Computed values

monoclinic HfO2 [P21/c], substitutional Tc impurity at the Hf site, charge +1, spin 1, about C1 symmetry, nucleus: Tc with 7 O at 1.93 to 2.15 Å, part of the defect and with the most spin | HSE06 (remark: transition-metal guests' couplings missed their lab check; the orbital term is left out, and may be large) | smallest-magnitude principal value of the ⁹⁹Tc hyperfine tensor: -256 MHz | intermediate-magnitude principal value of the ⁹⁹Tc hyperfine tensor: -337 MHz | largest-magnitude principal value of the ⁹⁹Tc hyperfine tensor: -410 MHz | core-polarization contribution to the ⁹⁹Tc isotropic hyperfine coupling: -83.1 MHz